Computed values

formula & symmetry & system & theory & remark & result \\
\hline
alpha-quartz SiO₂ & - & cadmium substitutional on silicon, total spin moment of 1 μB in the -1 charge state and 0 μB in the -2 charge state & r²SCAN & such values missed their lab check & lattice relaxation energy in charge state -1, starting from the relaxed structure of charge state -2 0.67 eV; S_HR in charge state -1, from the geometry of charge state -2 15; energy of the effective phonon mode at charge -1, 1D configuration coordinate for the -1/-2 transition 28 meV; lattice relaxation energy in charge state -2, starting from the relaxed structure of charge state -1 0.70 eV; S_HR in charge state -2, from the geometry of charge state -1 15; energy of the effective phonon mode at charge -2, 1D configuration coordinate for the -1/-2 transition 29 meV \\
baddeleyite-type HfO₂ & - & arsenic substitutional on oxygen, 3-fold Hf-coordinated O site, mean distance 2.08 Å, total magnetic moment 0 μB for q = +5 and 1 μB for q = +4, metastable configuration for q = +4 & HISS & it has rearranged away from the named sites; one charge is never the lowest (negative U); such values missed their lab check & lattice relaxation energy in charge state +5, starting from the relaxed structure of charge state +4 2.55 eV; S_HR in charge state +5, from the geometry of charge state +4 61; energy of the effective phonon mode at charge +5, 1D configuration coordinate for the +5/+4 transition 39 meV; lattice relaxation energy in charge state +4, starting from the relaxed structure of charge state +5 1.19 eV; S_HR in charge state +4, from the geometry of charge state +5 56; energy of the effective phonon mode at charge +4, 1D configuration coordinate for the +5/+4 transition 17 meV \\
diamond-cubic Ge & - & bismuth-vacancy pair (Bi_Ge–V_Ge), total spin moment of 1 μB in the -2 charge state and 0 μB in the -3 charge state & HSE06 & depends on the cell's size; such values missed their lab check & lattice relaxation energy in charge state -2, starting from the relaxed structure of charge state -3 0.04 eV; S_HR in charge state -2, from the geometry of charge state -3 3.3; energy of the effective phonon mode at charge -2, 1D configuration coordinate for the -2/-3 transition 11 meV; lattice relaxation energy in charge state -3, starting from the relaxed structure of charge state -2 0.05 eV; S_HR in charge state -3, from the geometry of charge state -2 3.8; energy of the effective phonon mode at charge -3, 1D configuration coordinate for the -2/-3 transition 13 meV \\
beta-Si₃N₄ & - & antisite nitrogen on the silicon sublattice, spin-polarized, total moment 1 μB at charge state 0 and 0 μB at charge state -1, not the lowest-energy structure but a metastable one at charge state 0 & r²SCAN & such values missed their lab check & lattice relaxation energy in charge state 0, starting from the relaxed structure of charge state -1 0.67 eV; S_HR in charge state 0, from the geometry of charge state -1 8.3; energy of the effective phonon mode at charge 0, 1D configuration coordinate for the 0/-1 transition 70 meV; lattice relaxation energy in charge state -1, starting from the relaxed structure of charge state 0 0.82 eV; S_HR in charge state -1, from the geometry of charge state 0 9.2; energy of the effective phonon mode at charge -1, 1D configuration coordinate for the 0/-1 transition 80 meV \\
monoclinic HfZrO₄ & Pc & zirconium vacancy, spin-polarized, total moment 0 μB at charge state -2 and 1 μB at charge state -3, not the lowest-energy structure but a metastable one at charge state -3 & HISS & a lower electronic state was found; one charge is never the lowest (negative U); from an extrapolated curve; such values missed their lab check & lattice relaxation energy in charge state -3, starting from the relaxed structure of charge state -2 4.94 eV \\
wurtzite GaN & P6₃mc & germanium substitutional on nitrogen, total spin moment of 2 μB in the +1 charge state and 1 μB in the 0 charge state & HSE06 & such values missed their lab check & lattice relaxation energy in charge state +1, starting from the relaxed structure of charge state 0 0.52 eV; S_HR in charge state +1, from the geometry of charge state 0 13; energy of the effective phonon mode at charge +1, 1D configuration coordinate for the +1/0 transition 34 meV; lattice relaxation energy in charge state 0, starting from the relaxed structure of charge state +1 0.56 eV; S_HR in charge state 0, from the geometry of charge state +1 13; energy of the effective phonon mode at charge 0, 1D configuration coordinate for the +1/0 transition 37 meV \\
4H-SiC & P6₃mc & tantalum substitutional on silicon, quasi-cubic Si site, spin moment 0 μB in charge state +1 and 1 μB in charge state 0 & HSE06 & such values missed their lab check & lattice relaxation energy in charge state +1, starting from the relaxed structure of charge state 0 0.38 eV; S_HR in charge state +1, from the geometry of charge state 0 10; energy of the effective phonon mode at charge +1, 1D configuration coordinate for the +1/0 transition 30 meV; lattice relaxation energy in charge state 0, starting from the relaxed structure of charge state +1 0.33 eV; S_HR in charge state 0, from the geometry of charge state +1 9.5; energy of the effective phonon mode at charge 0, 1D configuration coordinate for the +1/0 transition 28 meV \\
zinc-blende SiGe & F-43m & vacancy of Si next to a vacancy of Si, an ordered alloy, net spin 1 μB at charge +1 and 0 μB at charge 0 & DD-r2SCAN & the same atoms are lower as another defect; it has rearranged away from the named sites; the spin is unsure; may be a broken-symmetry spin state; such values missed their lab check & lattice relaxation energy in charge state +1, starting from the relaxed structure of charge state 0 0.05 eV; S_HR in charge state +1, from the geometry of charge state 0 4.8; energy of the effective phonon mode at charge +1, 1D configuration coordinate for the +1/0 transition 11 meV; lattice relaxation energy in charge state 0, starting from the relaxed structure of charge state +1 0.07 eV; S_HR in charge state 0, from the geometry of charge state +1 5.7; energy of the effective phonon mode at charge 0, 1D configuration coordinate for the +1/0 transition 13 meV \\
monoclinic InGaZnO₄ & P2/m & rhenium substitutional on gallium, cation-ordered structure, total magnetic moment 2 μB for q = +2 and 3 μB for q = +1 & DD-r2SCAN & such values missed their lab check & lattice relaxation energy in charge state +2, starting from the relaxed structure of charge state +1 1.52 eV; S_HR in charge state +2, from the geometry of charge state +1 49; energy of the effective phonon mode at charge +2, 1D configuration coordinate for the +2/+1 transition 28 meV; energy of the effective phonon mode at charge +1, 1D configuration coordinate for the +2/+1 transition 28 meV; emission FWHM at 0 K for hole capture in charge state +1 0.53 eV \\
hafnon (HfSiO₄) & - & oxygen vacancy, total spin moment of 0 μB in the -2 charge state and 1 μB in the -3 charge state & DD-r2SCAN & the spin is unsure; a lower electronic state was found; such values missed their lab check & lattice relaxation energy in charge state -2, starting from the relaxed structure of charge state -3 0.97 eV; S_HR in charge state -2, from the geometry of charge state -3 20; energy of the effective phonon mode at charge -2, 1D configuration coordinate for the -2/-3 transition 40 meV; lattice relaxation energy in charge state -3, starting from the relaxed structure of charge state -2 0.90 eV; S_HR in charge state -3, from the geometry of charge state -2 18; energy of the effective phonon mode at charge -3, 1D configuration coordinate for the -2/-3 transition 39 meV \\
diamond cubic Si & Fd-3m & Pt on Si's site, net spin 0 μB at charge 0 and 1 μB at charge -1 & HSE06 & the spin is unsure; such values missed their lab check & lattice relaxation energy in charge state 0, starting from the relaxed structure of charge state -1 0.14 eV; S_HR in charge state 0, from the geometry of charge state -1 7.8; energy of the effective phonon mode at charge 0, 1D configuration coordinate for the 0/-1 transition 18 meV; lattice relaxation energy in charge state -1, starting from the relaxed structure of charge state 0 0.14 eV; S_HR in charge state -1, from the geometry of charge state 0 11; energy of the effective phonon mode at charge -1, 1D configuration coordinate for the 0/-1 transition 13 meV \\
alpha-Al2O3 & R-3c & S on O's site, net spin 0 μB at charge +4 and 1 μB at charge +3 & HISS & it has rearranged away from the named sites; one charge is never the lowest (negative U); an unsure charge correction; such values missed their lab check & lattice relaxation energy in charge state +4, starting from the relaxed structure of charge state +3 3.06 eV; S_HR in charge state +4, from the geometry of charge state +3 48; energy of the effective phonon mode at charge +4, 1D configuration coordinate for the +4/+3 transition 60 meV; lattice relaxation energy in charge state +3, starting from the relaxed structure of charge state +4 2.40 eV; S_HR in charge state +3, from the geometry of charge state +4 53; energy of the effective phonon mode at charge +3, 1D configuration coordinate for the +4/+3 transition 41 meV \\
cubic C & Fd3̄m & substitutional molybdenum dopant, total spin moment of 0 μB in the +2 charge state and 1 μB in the +1 charge state & r²SCAN & a lower electronic state was found; one charge would lose its carrier to a band; such values missed their lab check & lattice relaxation energy in charge state +2, starting from the relaxed structure of charge state +1 0.97 eV; S_HR in charge state +2, from the geometry of charge state +1 24; energy of the effective phonon mode at charge +2, 1D configuration coordinate for the +2/+1 transition 41 meV; lattice relaxation energy in charge state +1, starting from the relaxed structure of charge state +2 0.65 eV; S_HR in charge state +1, from the geometry of charge state +2 24; energy of the effective phonon mode at charge +1, 1D configuration coordinate for the +2/+1 transition 28 meV \\
hexagonal La₂O₃ & P3̄m1 & zinc substitutional on lanthanum, total spin moment of 0 μB in the -1 charge state and 1 μB in the -2 charge state & HISS & one charge is never the lowest (negative U); such values missed their lab check & lattice relaxation energy in charge state -1, starting from the relaxed structure of charge state -2 1.72 eV \\
monoclinic ZrO₂ & - & interstitial fluorine, spin-polarized, total moment 2 μB at charge state +1 and 1 μB at charge state 0, not the lowest-energy structure but a metastable one at charge state 0 & HISS & the same atoms are lower as another defect; from an extrapolated curve; such values missed their lab check & lattice relaxation energy in charge state +1, starting from the relaxed structure of charge state 0 1.57 eV; S_HR in charge state +1, from the geometry of charge state 0 41 \\
β-Ga₂O₃ & C2/m & arsenic substitutional on oxygen, 4-fold Ga-coordinated O site, mean distance 2.01 Å, total magnetic moment 0 μB for q = +5 and 1 μB for q = +4 & HSE06 & it has rearranged away from the named sites; the same atoms are lower as another defect; one charge is never the lowest (negative U); an unsure charge correction; from an extrapolated curve; such values missed their lab check & lattice relaxation energy in charge state +4, starting from the relaxed structure of charge state +5 1.74 eV; S_HR in charge state +4, from the geometry of charge state +5 52 \\
wurtzite AlN & P63mc & vacancy of Al, net spin 3 μB at charge 0 and 2 μB at charge -1 & HISS & such values missed their lab check & lattice relaxation energy in charge state 0, starting from the relaxed structure of charge state -1 0.81 eV; S_HR in charge state 0, from the geometry of charge state -1 12; energy of the effective phonon mode at charge 0, 1D configuration coordinate for the 0/-1 transition 59 meV; lattice relaxation energy in charge state -1, starting from the relaxed structure of charge state 0 0.83 eV; S_HR in charge state -1, from the geometry of charge state 0 12; energy of the effective phonon mode at charge -1, 1D configuration coordinate for the 0/-1 transition 62 meV \\